DFT results

| Compound | Symmetry | Case | Method | Remark | Result |
|---|---|---|---|---|---|
| cleavage of the Si–O bond by HF in water for the SiF3-OGe(OH)3 cluster model of oxidized SiGe | - | 3 added explicit waters, c(etchant) = 1 mol/L, along the associative path | ωB97M-V/C-PCM//B3LYP-D4 | this method missed its lab check | Gibbs energy of the third intermediate relative to the separated reactants (adduct, 25 °C) 9.1 kJ/mol; Gibbs energy of the fourth intermediate relative to the separated reactants (adduct, 25 °C) 30.5 kJ/mol; Gibbs energy of the fifth transition state relative to the separated reactants (Si-O breaks, 25 °C) 35.6 kJ/mol; Gibbs energy of the product complex relative to the separated reactants (25 °C) 18.1 kJ/mol |
| dissociative electron capture by gaseous ZrCl(OH) to give Zr(OH) + Cl⁻ | - | - | PBE0-D3(BJ)//ωB97X-D3(BJ) | not checked against measurements; a ground state's spin is unsure | thermochemical threshold energy at 0 K 1.85 eV |
| Nb | Im-3m | Ga migration by the vacancy mechanism, path: the lowest for long-range travel, on Nb's site, paired with a vacancy of Nb | RPBE | an unconfirmed saddle; the same calculation in PBEsol missed its lab check | migration volume (positive if pressure raises the barrier) 2.1 Å³; slope of the migration barrier with tensile biaxial strain in the (110) plane (minimum over orientations) -44 meV/%; slope of the migration barrier with tensile biaxial strain in the (110) plane (maximum over orientations) 22 meV/%; slope of the migration barrier with tensile strain under uniaxial stress along [100] -6 meV/% |
| the reaction Ir(Me-amd)(CO)2* + H* → Ir(CO)2* + HMe-amd* on Si-terminated IrSi(011) (axes b < a < c) | - | HMe-amd: N,N'-dimethylacetamidine, Me-amd: N,N'-dimethylacetamidinate | optB88-vdW//rev-vdW-DF2 | this method puts whole depositions too far uphill | reaction energy (each species adsorbed separately) -0.73 eV |
| amorphous Al2O3 on amorphous InGaZnO4 | - | mean line of the regular O atoms inside the amorphous Al2O3 in a stack | HSE06 ΔSCF | one small model of the interface; the band offset between the layers probably has the wrong sign | core-level O 1s binding-energy shift (relative to the mean line inside the amorphous InGaZnO4) 0.48 eV |
| Hf-doped β-Ga2O3 (C2/m, 2.5% of Ga sites substituted, 9.5×10²⁰ cm⁻³) | - | dopants: neutral and periodic, site neighbors: 6 O, lattice: undoped r2SCAN, SOC: off | r²SCAN | not checked against measurements | band velocity relative to the undoped band's (corrected for the array's band folding, at the Fermi surface) 0.98; spectral weight kept by the unfolded band (at the Fermi surface) 98 %; share of the band on Hf (at the Fermi surface) 0.8 %; share of the band on the replaced atom before doping (at the Fermi surface) 1.3 % |
| hydroxyl-covered monoclinic HfO2(-111) with OH densities of 2.3 nm⁻² (terminal) and 2.3 nm⁻² (bridging) | - | C atom (bonded to 3 H and O; one of 4 alike) of intact adsorbed Hf(OMe)4, coverage = 0.76/nm2 | HSE06 ΔSCF on r2SCAN+rVV10 geometries | not checked against measurements; a bond of the surface opens | core-level C 1s binding-energy shift (relative to C bonded to 3 H and O in gaseous Hf(OMe)4) -0.82 eV |
| Nb(NMe2)5 adsorbed on hydroxylated α-Al2O3(0001), with 15.3 bridging OH per nm² | - | intact molecule, surface coverage 0.73 nm^-2 | r2SCAN+rVV10 | - | deformation energy of the surface 0.00 eV; deformation energy of the adsorbate 0.03 eV; interaction energy of the deformed adsorbate and surface -0.91 eV; nonlocal dispersion term of the adsorption energy -0.66 eV |
| stack of monoclinic HfO2(010) between Pt(111) electrodes | - | interface-1 | LAK | one small model of the interface; run without spin; the same calculation in HSE06 failed its lab check | electron barrier from the Fermi level to the oxide's CBM 2.38 eV |
| polar o-Hf0.5Zr0.5O2 with 6.25% of the cations replaced by Ce | - | zero stress, single Hf15Zr15Ce2O64 SQS, homogeneous polarization switching via the tetragonal phase | HSE06 on r2SCAN+rVV10 geometries | - | calculated band gap (at the transition state) 4.18 eV |
| H2_ads + O_ads -> OH_ads + H_ads on t-MoSi2(112) (Si-terminated) | - | - | rev-vdW-DF2 | this method missed its lab check; the surface itself rearranges | activation barrier from the separately adsorbed reactants 0.76 eV |
| gas-phase reaction MoCpH(CO)3 → MoH(CO)3 + Cp | - | - | ωB97M(2)//PBE0-D3(BJ) | not checked against measurements; far from the other functionals | bond dissociation enthalpy at 298 K 533.1 kJ/mol |
| CN adsorbate on CoSi2(111), Si-terminated | - | - | rev-vdW-DF2 | - | shortest bond from adsorbate C to surface Si 1.88 Å; shortest bond from adsorbate C to surface Co 2.04 Å; shortest bond from adsorbate N to surface Si 1.88 Å; shortest bond from adsorbate N to surface Co 2.16 Å; C-N bond length within the adsorbate 1.23 Å |
| amorphous WO3 with 4.1 OH per nm² (a model of tungsten's native oxide) | - | Hf(NO3)4 adsorbed, 1.46 nm² cell | r2SCAN+rVV10 | not checked against measurements; one patch of a glass that a learned potential made | molecular adsorption energy (negative if bound) -1.47 eV |
| dissociative electron attachment to gas-phase RuF(CO)3 yielding Ru(CO)3⁻ + F | - | - | r2SCAN-D4//ωB97X-D3(BJ) | not checked against measurements | thermochemical threshold energy at 0 K 2.26 eV |
| gas-phase reaction C6H5NH2 + cyclo[OSiH2OSiH2OSiH2OSiH2] → C6H5NHSiH2OSiH2OSiH2OSiH2OH | - | second reactant: a molecular model of a siloxane ring of four Si; surface modeled: silica | ωB97M-V//ωB97X-D3(BJ) | - | Eckart tunneling factor at the highest transition state (100 °C) 1; Eckart tunneling factor at the highest transition state (200 °C) 1; Eckart tunneling factor at the highest transition state (300 °C) 1; Eckart tunneling factor at the highest transition state (400 °C) 1 |
| unpassivated silicon (100) in the p(2×2) tilted-dimer structure | - | Al atom (bonded to 3 C, and to Si of the surface) of intact adsorbed AlEt3, coverage = 0.85/nm2 | r2SCAN ΔSCF on r2SCAN+rVV10 geometries | not checked against measurements; at best metastable, as a reacted form is lower | core-level Al 2p3/2 binding-energy shift (relative to Al bonded to 3 C in gaseous AlEt3) -2.31 eV; initial-state part of the Al 2p3/2 shift (relative to Al bonded to 3 C in gaseous AlEt3) -0.07 eV; final-state (screening) part of the Al 2p3/2 shift (relative to Al bonded to 3 C in gaseous AlEt3) -2.24 eV |
| In2O3 in the amorphous state | - | O vacancy (charge +1; the missing O was bonded to 3 In; nearest metals In at 1.9 Å, In at 2.0 Å, In at 2.9 Å, In at 3.6 Å and In at 3.7 Å) | LAK on r2SCAN geometries | not checked against measurements; a learned potential made the glass; it may ionize in a larger cell; this form is never the stable one in HSE06 | standard deviation of the whole ESR pattern from In, Ga and H hyperfine splittings 270.7 mT; standard deviation of the whole ESR pattern from In, Ga and H hyperfine splittings (without the nucleus that adds most) 135.5 mT; participation ratio of the spin (as a share of a cell of about 180 atoms) 0.060 |
| gaseous Rh(acac)(C2H4)2 | - | name: (acetylacetonato)bis(ethylene)rhodium | ωB97X-D3(BJ) | - | zero-point energy 6.109 eV |
| NiAl | Pm-3m | under a constant hydrostatic pressure of 4 GPa, in tension along [100], other stresses relaxed, stress and strain counted from the hydrostatic state | r²SCAN | - | transverse strain (along [010], at 1% tensile strain) -0.4 %; transverse strain (along [010], at 2.5% tensile strain) -1.0 %; transverse strain (along [010], at 5% tensile strain) -1.9 %; transverse strain (along [010], at 7.5% tensile strain) -2.9 %; transverse strain (along [010], at 10% tensile strain) -3.8 %; transverse strain (along [010], at 12.5% tensile strain) -4.7 % |
| a-SiO2 (4.1 OH/nm²) | - | reaction O-H* + Hf(MeCp)2Me(OMe) → O-Hf(MeCp)2(OMe)* + CH4 (Hf(MeCp)2Me(OMe) = methoxo(methyl)bis(methylcyclopentadienyl)hafnium) at a full inhibitor layer of bis(dimethylamino)dimethylsilane (bound by SiMe2(NMe2)2 + H* → SiC4H12N* + C2H7N; 2.1 per nm²), less one molecule per cell,, 10 Pa gas pressure, 1.45 nm² cell | transition-state theory on r2SCAN+rVV10 | not checked against measurements; one patch of a glass that a learned potential made; the reference layer relaxed to a lower form; the slab has a lower form; with estimated vibrations | log10 of the prefactor of the reaction from the adsorbed state in s⁻¹ (250 °C) 11.2; log10 of the rate constant of the reaction from the adsorbed state in s⁻¹ (250 °C) 1.4 |
| wurtzite-phase ZnO | - | (0001) growth plane, -3% biaxial strain | GGA-PBEsol | not checked against measurements | lattice constant a 3.132 Å; lattice constant c 5.368 Å |
| reaction CH3C(C)CHC(CH2)CH2* + O* → CH3C(C)CC(CH2)CH2* + OH* on the Ru(10-15) surface | - | - | r2SCAN+rVV10//rev-vdW-DF2 | the same calculation in rev-vdW-DF2 missed its lab check | activation barrier from the separately adsorbed reactants 1.72 eV |
| GeF4 adsorbed on bare Cu(111) | - | coverage 1.14 per nm², intact | r2SCAN+rVV10 | this method missed its lab check; at best metastable, as a reacted form is lower in r2SCAN+rVV10 | adsorption energy (negative if bound) -1.15 eV |
| gas-phase dissociative ionization e⁻ + dmamp → (CH3)2NCH2C(O)CH3 + CH3⁺ + 2 e⁻ | - | parent molecule: 1-dimethylamino-2-methyl-2-propoxyl radical | r2SCAN-D4//ωB97X-D3(BJ) | not checked against measurements | thermochemical threshold energy at 0 K 10.48 eV |
| dissociative electron attachment to gas-phase BClBr2 yielding BBr2⁻ + Cl | - | - | PBE0-D3(BJ)//ωB97X-D3(BJ) | not checked against measurements | thermochemical threshold energy at 0 K 3.52 eV |
| aqueous conversion of [Cu(C6H4NO2)(H2O)] (distorted T-shaped, singlet, ligand bound by 1 carboxyl O and 1 ring N) to [Cu(C6H4NO2)(H2O)3] (tetrahedral, singlet, ligand bound by 1 ring N) | - | balanced by liquid water; ligand, in any protonation state: picolinate | LC-ωPBE-D3(BJ)/SMD//B3LYP-D4 with no outer waters | not checked against measurements; a structure keeps a stray imaginary mode | standard Gibbs energy change at 25 °C 38.6 kJ/mol |
| BAs | F-43m | intrinsic stacking fault on (111), under 3% compressive strain along the plane's normal, counting the work against that constant stress, repeated every 46 Å | TASK on r2SCAN geometries | not checked against measurements; a shift away from the gap comes only from the repetition | calculated band gap narrowing -0.037 eV; valence band edge relative to the perfect crystal's -0.022 eV; conduction band edge relative to the perfect crystal's 0.015 eV |
| the reaction cyclo[CH2CH2CH2CHCH]* → cyclo[CH2CH2CHCHCH]* + H* on Al-terminated Al3Ta(110) | - | - | harmonic transition-state theory on optB88-vdW//rev-vdW-DF2 | the same calculation in rev-vdW-DF2 missed its lab check on barriers | log10 of the forward rate constant in s⁻¹ (200 °C) 2.2; log10 of the forward rate constant in s⁻¹ (300 °C) 4.1; log10 of the forward rate constant in s⁻¹ (400 °C) 5.5; log10 of the reaction probability per collision from the gas (300 °C) -7.6 |
| pyridine adsorbed on amorphous Si3N4 with 4.3 NH2 and 4.3 NH per nm² | - | intact molecule, surface coverage 0.86 nm^-2 | RPA+rSE@PBEsol//r2SCAN+rVV10 | not checked against measurements; one small patch, and a learned potential made the glass; the surface is metastable, as it has a lower form | adsorption energy (negative if bound) -0.73 eV |
| YNi2Si2 | I4/mmm, tetragonal | - | r2SCAN + SOC + Boltzmann transport | the same calculation in r2SCAN missed its lab check | phonon-limited resistivity at 373 K (along a) 26.8 μΩ cm; phonon-limited resistivity at 373 K (along c) 15.1 μΩ cm; phonon-limited resistivity at 373 K (averaged over directions) 21.3 μΩ cm |
| ordered Hf0.5Zr0.5O2 | Pc, monoclinic | point defect Pt_{Hf}, total magnetic moment 0 μB for q = -2 and 1 μB for q = -3, metastable configuration at q = -3 | r²SCAN | one charge is never the lowest (negative U); this method missed its lab check | transition level above valence band (-2/-3) 3.97 eV; transition level below conduction band (-2/-3) 0.50 eV |